Calculated properties

| crystal | space group | system | theory | remark | result |
|---|---|---|---|---|---|
| gas-phase dissociative ionization e⁻ + Ir(EtCp)(CO) → Ir(CO)⁺ + EtCp + 2 e⁻ | - | - | ωB97M-V//ωB97X-D3(BJ) | not checked against measurements; a ground state's spin is unsure | 0 K thermochemical limit for the reaction 11.62 eV |
| amorphous Al2O3 sandwiched between TaN(001) electrodes with 4.8 additional O atoms/nm² | - | O atom (bonded to 1 Al at 1.73 Å and 1 Ta at 1.85 Å with an angle of 129°; 1.9 Å into the amorphous Al2O3 from the electrode's outer plane) in a stack | r²SCAN | one small model of the interface; the stack has a lower, rebuilt form | Bader charge on O in the ground state -1.35 e; on-site electron population difference, core-hole state minus ground state, in bands within ~1 eV of EF 0.00 |
| the gas-phase dissociative electron attachment e⁻ + HfCl(NMe2)3 → Hf(NMe2)3⁻ + Cl | - | - | r2SCAN-D4//ωB97X-D3(BJ) | not checked against measurements | 0 K thermochemical limit for the reaction 5.56 eV |
| Si(100) (2×1) reconstructed surface with every dimer atom capped by one H | - | reaction Si-H* + Hf(MeCp)2Me(OMe) → Si-Hf(MeCp)2Me* + MeOH (Hf(MeCp)2Me(OMe) = methoxo(methyl)bis(methylcyclopentadienyl)hafnium), 1.18 nm² cell, gas at 10 Pa | transition-state theory on optB88-vdW//r2SCAN+rVV10 | r2SCAN+rVV10 missed its lab check on sticking probabilities; a lower path may exist; the saddle may be that of another motion; with estimated vibrations | common logarithm of the net per-site reaction rate in s⁻¹ at 150 °C, competition from other reactions ignored -11.9; common logarithm of the net per-site reaction rate in s⁻¹ at 250 °C, competition from other reactions ignored -10.2; common logarithm of the net per-site reaction rate in s⁻¹ at 350 °C, competition from other reactions ignored -9.1; common logarithm of the net per-site reaction rate in s⁻¹ at 450 °C, competition from other reactions ignored -8.3 |
| ScAl7N8 | Cm | interstitial Co, an ordered alloy | r2SCAN with HSE06 band edges | a lower state may be missing; less sure for a partly filled d or f shell; the host's gap may be too narrow | charge-state transition level (+1/+2) referenced to the VBM 2.15 eV; charge-state transition level (+1/+2) under the CBM 3.20 eV; charge-state transition level (0/+1) referenced to the VBM 3.67 eV; charge-state transition level (0/+1) under the CBM 1.68 eV; charge-state transition level (-1/0) referenced to the VBM 4.31 eV; charge-state transition level (-1/0) under the CBM 1.04 eV |
| 3C-SiC | F-43m | Pt on C's site, charge +2, no free-carrier scattering, 1e20 defects/cm³ | r2SCAN + T-matrix and Boltzmann transport | this method missed its lab check on dopants that give free carriers | average phonon-defect relaxation rate 1/τ at 2 THz, mass mismatch only 4.7 ns⁻¹; average phonon-defect relaxation rate 1/τ at 3 THz, mass mismatch only 65 ns⁻¹; average phonon-defect relaxation rate 1/τ at 4 THz, mass mismatch only 860 ns⁻¹; average phonon-defect relaxation rate 1/τ at 6 THz, mass mismatch only 130 ns⁻¹; average phonon-defect relaxation rate 1/τ at 8 THz, mass mismatch only 65 ns⁻¹; average phonon-defect relaxation rate 1/τ at 12 THz, mass mismatch only 79 ns⁻¹ |
| oxygen vacancy in an orthorhombic Hf0.5Zr0.5O2 capacitor with TiN(111) electrodes and 5.6 additional oxygen atoms per nm² | - | 1.5 Å from the electrode's outer plane at interface 1, at a site bonded to 2 Hf + 3 Ti, 6.3×10¹³ per cm² | HSE06 | one site in one model; the defect moves or rebonds away from this site; run without spin | Bader electron transfer from the defect to the electrode 1.43 |
| amorphous SiO2 with 4.1 OH per nm² | - | tricarbonyl(1,3-cyclohexadiene)ruthenium adsorbed on a full inhibitor layer of butylphosphonic acid (bound by BuPO3H2 + OH* → PC4H10O3* + H2O; 3.4 per nm²), 1.45 nm² cell, gas at 10 Pa | transition-state theory on ωB97M-V//r2SCAN+rVV10 | not checked against measurements; one patch of a glass that a learned potential made; the slab has a lower form; with estimated vibrations | log10 θeq of the intact molecule at 250 °C, neglecting reactions -8.0 |
| gaseous VOCl2⁻ | - | triplet, anion of: dichlorooxovanadium | B2GP-PLYP-D3(BJ)//ωB97X-D3(BJ) | the singlet is spin-contaminated, so the true gap is probably about twice this | electronic energy difference (singlet minus triplet) 0.35 eV |
| clean (100) surface of copper in comparison with amorphous SiO2 bearing 4.1 OH per square nanometer | - | initial uptake of HfCl4 after the inhibitor (dimethylamino)trimethylsilane (100 Pa; a full layer wherever it stays), precursor at 10 Pa | transition-state theory on optB88-vdW//r2SCAN+rVV10 (no better than guessing on published processes) | r2SCAN+rVV10 missed its lab check on sticking probabilities; first steps on ideal surfaces, not a film's selectivity; one patch of a glass that a learned potential made; the limits are for a further step that takes 1 s or no time; the slab has a lower form; this approach missed its lab check on selectivity; uptake on Cu(100) is rough; uptake on SiO2 may be too high | lower bound on the orders of magnitude by which uptake is faster on Cu(100) than on SiO2 at 150 °C 6.8; lower bound on the orders of magnitude by which uptake is faster on Cu(100) than on SiO2 at 250 °C 3.4; maximum log10 ratio of uptake rates, Cu(100) over SiO2, at 150 °C (upper bound) 12.7; maximum log10 ratio of uptake rates, Cu(100) over SiO2, at 250 °C (upper bound) 11.2 |
| bixbyite In2O3 | Ia-3 | Mg on In's site, charge 0, spin 1/2, on the In site with 6 O at a mean 2.19 Å, about C2 symmetry, nucleus: In with 6 O at 2.12 to 2.24 Å, 4.45 Å from the atom with the most spin, mean of 2 alike | HSE06 | a lower, rearranged state exists | CQ(¹¹⁵In) 141 MHz; asymmetry parameter η 0.70; Voronoi atomic spin population ρ 0.000 electrons |
| uncovered Ag(111) substrate | - | recoil ejection of Ag from the surface, kick along the outward normal to the Ag atom, which has 9 Ag-Ag bonds to the surface and is outermost, 0.86 nm² cell at 0 K | r2SCAN molecular dynamics | this method missed its lab check on differences between elements' cohesive energies | recoil ejection threshold 3.68 eV; ratio of the threshold recoil energy Tth to the fixed-atom removal energy E_rem 1.06 |
| bare (110) face of tungsten | - | reaction C3H9Si* + H2O → C3H10OSi + H* at a full inhibitor layer of chlorotrimethylsilane (bound by SiMe3Cl → SiC3H9* + Cl*; 2.0 per nm²), 1.48 nm² cell, gas at 10 Pa | transition-state theory on r2SCAN+rVV10 | this method missed its lab check on layers' densities and losses; a higher saddle may lie on the way; includes a rearrangement of the surface; with estimated vibrations | common logarithm of the net per-site reaction rate in s⁻¹ at 150 °C, competition from other reactions ignored -8.0; common logarithm of the net per-site reaction rate in s⁻¹ at 250 °C, competition from other reactions ignored -3.9; common logarithm of the net per-site reaction rate in s⁻¹ at 350 °C, competition from other reactions ignored -1.1; common logarithm of the net per-site reaction rate in s⁻¹ at 450 °C, competition from other reactions ignored 0.8 |
| the gas-phase dissociation GaH2(NH2)⁺ → GaH(NH2)⁺ + H | - | - | ωB97M-V//ωB97X-D3(BJ) | not checked against measurements | ΔE of dissociation at 0 K 1.06 eV |
| two-atom system of uncharged Cr and Ir in free space | - | lowest electronic state found | scalar-relativistic r2SCAN | - | E(HOMO) at a distance of 1.3 Å -3.61 eV; E(HOMO) at a distance of 1.4 Å -3.73 eV; E(HOMO) at a distance of 1.5 Å -3.85 eV; E(HOMO) at a distance of 1.6 Å -3.97 eV; E(HOMO) at a distance of 1.8 Å -4.13 eV; E(HOMO) at a distance of 2 Å -4.18 eV |
| hydroxylated monoclinic HfO2(-111), with 2.3 terminal OH and 2.3 bridging OH per nm² | - | Hf atom (in Cl3Hf; bonded to 3 Cl, and to 3 O of the surface) of the adsorbed product of the step O-H* + HfCl4 → O-HfCl3* + HCl, coverage 0.76 per nm² | HSE06 ΔSCF on r2SCAN+rVV10 geometries | not checked against measurements; the product may have lower forms; less sure for a transition metal in a compound | Hf 4f7/2 chemical shift referenced to the hafnium atom bonded to 4 Cl in the free HfCl4 molecule -2.28 eV |
| transition state of the gas-phase reaction Al(CH3CH(CH3)O)(CH3)2 + SiH(OSiH3)3 → Al(Si(OSiH3)3)(CH3)2 + CH3CH(CH3)OH | - | singlet path, step 2 of 2; second reactant: a molecular model of a hydride; surface modeled: silica | ωB97X-D3(BJ) | another of the model's groups binds in the highest saddle, which may lie too low | Al-O bond length (bond that breaks during the reaction) 2.00 Å; Mayer bond order (MBO) of the Al–O bond cleaved during the reaction 0.48; H-Si bond length (bond that breaks during the reaction) 2.51 Å; Mayer bond order (MBO) of the H–Si bond cleaved during the reaction 0.15; r(Al–Si) for the bond made in the reaction 2.66 Å; Al-Si Mayer bond order (bond formed by the reaction) 0.34 |
| CH3C(O)NC(a) → CH3CO(a) + CN(a) on the ruthenium (0001) surface | - | - | rev-vdW-DF2 | - | d(N–C) at the transition state for the bond being cleaved 1.80 Å; magnitude of the imaginary vibrational wavenumber at the saddle point, slab kept rigid 334 cm-1; net charge on the adsorbate at the saddle point (Bader partitioning) -1.05 e; ΔZPE‡ (forward) -0.09 eV |
| 4H-SiC (P63mc) with Bi on 6.25% of the C sites (3.0×10²¹ cm⁻³) | - | periodic array of neutral dopants, site beside 4 Si (hexagonal), at the undoped r2SCAN lattice, site symmetry 3m, no spin-orbit coupling | TASK on r2SCAN geometries | not checked against measurements; another form is close in energy, and other methods may prefer it; the valence band edge is ill-defined | calculated mean energy of the second-lowest majority-spin impurity band in the gap (above the valence band edge) 1.22 eV; calculated bottom of the second-lowest majority-spin impurity band in the gap (above the valence band edge) 0.36 eV; calculated top of the second-lowest majority-spin impurity band in the gap (above the valence band edge) 2.34 eV; filling of the second-lowest majority-spin impurity band in the gap 97 %; share on Bi of the second-lowest majority-spin impurity band in the gap 33 %; projected weight on the bismuth dopant's neighbours of the second-lowest majority-spin impurity band in the band gap 23 % |
| AlCl4* on γ-TiAl(110) with Al termination | - | - | rev-vdW-DF2 | - | shortest Al–Ti bond length between adsorbate and surface 2.79 Å; nearest-neighbour distance from adsorbate Al to surface Al 2.90 Å; shortest Cl–Al bond length between adsorbate and surface 2.35 Å; length of the longest Al-Cl bond within the adsorbed species 2.44 Å |
| SiH3(NMe2) adsorbed on bare Cu2O(111) | - | coverage 0.81 per nm², reacted: split into SiC2H8N (on Cu and O) and H (on Cu), 1 Si-H bond opened | rev-vdW-DF2//r2SCAN+rVV10 | not checked against measurements; other products may be lower | reactive adsorption energy relative to the gas-phase molecule (negative = exothermic) -2.42 eV |
| Ta3Ni2Si | Fd-3m | r2SCAN structure | r2SCAN + Boltzmann transport with a constant relaxation time | this method missed its lab check on Hall coefficients for a constant mean free path; the mean Hall coefficient's sign depends on the scattering that is assumed | ordinary Hall effect (OHE) coefficient at 295 K (weak field, negative for electrons) 1.32 ×10⁻¹⁰ m³/C |
| dissociative electron capture by IrBr to give Ir + Br⁻ in the gas phase | - | - | CCSD(T)//ωB97X-D3(BJ) | not checked against measurements | 0 K thermochemical limit for the reaction -0.27 eV |
| amorphous HfO2 film on amorphous InGaZnO4 | - | O atom (bonded to 2 Ga at 1.84 to 1.88 Å and 1 In at 2.07 Å; 4.5 Å from the defect's centre; 4.3 Å into the amorphous InGaZnO4 from the interface) at an O vacancy (charge +2; 6.5 Å into the amorphous InGaZnO4 from the interface) in a stack | PBEsol ΔSCF on HSE06 geometries | atoms' shifts narrowly missed their lab check; one small model of the interface | oxygen 1s binding energy minus its average over the interior of the amorphous InGaZnO4 lacking the defect 0.45 eV; initial-state O 1s CLS vs. the mean line of the defect-free a-InGaZnO4 interior 0.15 eV; O 1s CLS, screening part (ref. mean line inside defect-free a-InGaZnO4) 0.30 eV |